Relaxed structures from a DFT study of the gas-phase ligand exchange Sc(Me-amd)Cp2 + AlH3 → ScHCp2 + AlH2(Me-amd); Me-amd: N,N'-dimethylacetamidinate

They can include metastable forms and fragments. Learned potentials proposed many of the starting structures.

An intermediate (1 Al, 14 C, 22 H, 2 N and 1 Sc atoms, singlet), relaxed in ωB97X-D3(BJ):
40
pbc="F F F"
Sc 0.446 -0.267 1.01
C 0.222 1.728 -3.49
H -0.565 2.397 -3.881
H 0.308 0.86 -4.165
H 1.172 2.278 -3.536
N -0.009 1.331 -2.104
C -1.005 0.497 -1.795
C -2.02 0.096 -2.844
H -1.986 0.744 -3.725
H -3.036 0.136 -2.428
H -1.838 -0.941 -3.17
N -1.091 0.022 -0.569
C -2.2 -0.863 -0.237
H -1.976 -1.401 0.697
H -3.143 -0.313 -0.067
H -2.38 -1.639 -0.999
C 1.016 -2.647 1.032
H 0.414 -3.335 1.627
C 2.177 -1.955 1.473
H 2.609 -2.001 2.472
C 2.661 -1.182 0.396
H 3.523 -0.514 0.419
C 1.811 -1.4 -0.72
H 1.899 -0.916 -1.693
C 0.809 -2.315 -0.331
H -0.001 -2.682 -0.961
C -1.113 1.035 2.411
H -1.923 1.572 1.918
C 0.179 1.548 2.663
H 0.524 2.547 2.402
C 0.946 0.53 3.285
H 1.99 0.61 3.589
C 0.117 -0.607 3.44
H 0.405 -1.557 3.89
C -1.153 -0.3 2.897
H -2.017 -0.965 2.886
Al 0.856 2.342 -0.738
H -0.212 3.27 0.008
H 2.147 3.022 -1.395
H 1.439 1.233 0.333

The reactants' complex (1 Al, 14 C, 22 H, 2 N and 1 Sc atoms, singlet), relaxed in ωB97X-D3(BJ):
40
pbc="F F F"
Sc 0.706 0.056 0.606
C -0.502 1.616 -2.141
H -0.956 2.386 -1.501
H -1.107 1.515 -3.056
H 0.495 1.963 -2.445
N -0.339 0.328 -1.439
C -1.488 -0.206 -0.859
C -2.843 0.06 -1.447
H -3.151 1.089 -1.201
H -3.6 -0.631 -1.056
H -2.794 -0.03 -2.542
N -1.25 -0.896 0.203
C -2.278 -1.616 0.928
H -1.808 -2.16 1.76
H -3.039 -0.937 1.35
H -2.784 -2.355 0.287
C 3.072 -0.553 0.422
H 3.806 0.208 0.156
C 2.366 -1.386 -0.487
H 2.462 -1.365 -1.571
C 1.524 -2.237 0.262
H 0.833 -2.965 -0.16
C 1.705 -1.933 1.637
H 1.194 -2.412 2.474
C 2.68 -0.911 1.734
H 3.049 -0.463 2.655
C -0.674 2.063 1.175
H -1.575 2.281 0.603
C 0.635 2.519 0.886
H 0.927 3.15 0.045
C 1.503 2.01 1.881
H 2.578 2.18 1.94
C 0.73 1.233 2.781
H 1.101 0.706 3.659
C -0.614 1.266 2.342
H -1.456 0.762 2.818
Al 0.179 -0.932 -2.952
H 1.585 -0.322 -3.432
H 0.172 -2.413 -2.344
H -1.045 -0.667 -3.973
